Simulation summary

RPBE//r²SCAN+rVV10 run on F-adsorbed Al(100) (θ = 12.6 F/nm², initially adsorbate-free surface), reaction HF(g) → F(surface) + 1/2 H2(g), 1.27 nm² supercell (remark: r2SCAN+rVV10 missed its lab check; a rebuilt layer, which a real surface needn't reach) finished: coverage-averaged reaction energy, 0 → this coverage = -1.52 eV
r²SCAN+rVV10 run on initially clean GaAs(110) after adsorption of 11.8 Cl atoms per nm², reaction HCl(g) → Cl(surface) + 1/2 H2(g), 1.35 nm² supercell (remark: this method missed its lab check on metals; a rebuilt layer, which a real surface needn't reach) finished: coverage-averaged reaction energy, 0 → this coverage = -0.68 eV
r²SCAN+rVV10 run on H-adsorbed Ru(0001) (θ = 4.0 H/nm², initially adsorbate-free surface), reaction H(g) → H(surface), 0.76 nm² supercell (remark: this method missed its lab check) finished: coverage-averaged reaction energy, 0 → this coverage = -3.05 eV
r²SCAN+rVV10 run on surface-hydroxylated hexagonal La₂O₃(0001) with a rearranged, OH-bearing structure, after replacement of 5.0 × 10¹⁴ OH/cm² with Cl, reaction OH(surface) + 1/2 Cl2(g) → Cl(surface) + 1/2 O2(g) + 1/2 H2(g), 1.20 nm² supercell (remark: not checked against measurements; a rebuilt layer, which a real surface needn't reach) finished: coverage-averaged reaction energy, 0 → this coverage = 0.56 eV
r²SCAN+rVV10 run on Br-adsorbed Cu(100) (θ = 3.9 Br/nm², initially adsorbate-free surface), reaction Br(g) → Br(surface), 1.01 nm² supercell (remark: this method missed its lab check) finished: coverage-averaged reaction energy, 0 → this coverage = -3.57 eV
r²SCAN+rVV10 run on rearranged form of bare C54-TiSi2(001), after adsorbing 15.3 Cl per nm², reaction HCl(g) → Cl(surface) + 1/2 H2(g), 1.57 nm² supercell (remark: not checked against measurements; a rebuilt layer, which a real surface needn't reach) finished: coverage-averaged reaction energy, 0 → this coverage = -1.14 eV
RPBE//r²SCAN+rVV10 run on initially bare α-Al2O3(0001), after adsorbing 10.2 HCl per nm², reaction HCl(g) → HCl(surface, split or whole), 1.37 nm² cell (remark: not checked against measurements; a rebuilt layer, which a real surface needn't reach) finished: coverage-averaged reaction energy, 0 → this coverage = -0.79 eV, mean differential reaction energy over the coverage step from 7.3 per nm² to this coverage = 0.10 eV
RPBE//r²SCAN+rVV10 run on α-cristobalite SiO2(101) with 4.9 single silanols per nm², after adsorbing 0.6 HF per nm², reaction HF(g) → HF(surface, split or whole), 1.63 nm² cell (remark: not checked against measurements) finished: coverage-averaged reaction energy, 0 → this coverage = -0.80 eV
rev-vdW-DF2//r²SCAN+rVV10 run on Cl-adsorbed Ir(111) (θ = 1.3 Cl/nm², initially adsorbate-free surface), reaction 1/2 Cl2(g) → Cl(surface), 0.76 nm² supercell (remark: r2SCAN+rVV10 missed its lab check) finished: coverage-averaged reaction energy, 0 → this coverage = -1.78 eV
rev-vdW-DF2//r²SCAN+rVV10 run on initially clean RuAl(110) after adsorption of 8.0 Cl atoms per nm², reaction 1/2 Cl2(g) → Cl(surface), 1.00 nm² supercell (remark: r2SCAN+rVV10 missed its lab check; r2SCAN+rVV10's magnetism here may be an artefact) finished: coverage-averaged reaction energy, 0 → this coverage = -2.19 eV, mean differential reaction energy over the coverage step from 4.0 per nm² to this coverage = -2.12 eV
rev-vdW-DF2//r²SCAN+rVV10 run on (010) surface of β-Ga₂O₃, hydroxylated with 5.8 terminal and 5.8 bridging OH groups per nm², following adsorption of 1.5 HF per nm², reaction HF(g) → HF(surface, split or whole), 1.37 nm² supercell (remark: not checked against measurements) finished: coverage-averaged reaction energy, 0 → this coverage = -1.26 eV, mean differential reaction energy over the coverage step from 0.7 per nm² to this coverage = -1.23 eV
r²SCAN+rVV10 run on Si0.5Ge0.5(100)-(2×1), with one H on each dimer atom, after replacing 3.3 H per nm² by I, reaction H(surface) + 1/2 I2(g) → I(surface) + 1/2 H2(g), 1.23 nm² cell (remark: this method missed its lab check on metals; one random arrangement of the alloy) finished: coverage-averaged reaction energy, 0 → this coverage = -1.04 eV
r²SCAN+rVV10 run on Br-covered Ge(100) at 4.7 Br atoms/nm², starting from the clean p(2×2) buckled-dimer surface, reaction 1/2 Br2(g) → Br(surface), 1.28 nm² supercell (remark: this method missed its lab check on metals) finished: coverage-averaged reaction energy, 0 → this coverage = -1.96 eV, mean differential reaction energy over the coverage step from 3.1 per nm² to this coverage = -1.85 eV
HSE06//r²SCAN+rVV10 run on hydroxylated rutile SnO2(110), with 4.7 terminal OH and 4.7 bridging OH per nm², after replacing 4.7 OH per nm² by Cl, reaction OH(surface) + HCl(g) → Cl(surface) + H2O(g), 1.29 nm² supercell (remark: not checked against measurements; sensitive to the slab's thickness) finished: coverage-averaged reaction energy, 0 → this coverage = -0.29 eV, mean differential reaction energy over the coverage step from 2.3 per nm² to this coverage = -0.23 eV
r²SCAN+rVV10 run on O/diamond(100), coverage 7.9 O nm⁻², adsorbed on the clean 2×1 reconstruction with symmetric dimers, reaction O(g) → O(surface), 1.01 nm² supercell (remark: this method missed its lab check on metals; a rebuilt layer, which a real surface needn't reach; r2SCAN+rVV10's magnetism here may be an artefact) finished: coverage-averaged reaction energy, 0 → this coverage = -5.70 eV
HSE06//r²SCAN+rVV10 run on initially clean β-Si₃N₄(101̄0) surface with 2 N replaced by 3 O at each of 1.5 sites per nm², reaction 2 N(surface) + 3/2 O2(g) → 3 O(surface) + N2(g), 1.32 nm² supercell (remark: not checked against measurements; a rebuilt layer, which a real surface needn't reach) finished: coverage-averaged reaction energy, 0 → this coverage = -12.77 eV